Calculations on [Zr(C6H5O)(OH)3(H2O)2]⁰(aq) (distorted octahedral, singlet, ligand bound by 1 phenolic O; ligand, in any protonation state: phenolate) with B3LYP-D4/C-PCM with no outer waters yield a bond length from Zr to the ligand's phenolic O of 2.043 Å, a shortest bond length from Zr to hydroxide of 2.015 Å, a longest bond length from Zr to hydroxide of 2.021 Å and a bond length from Zr to water of 2.374 Å.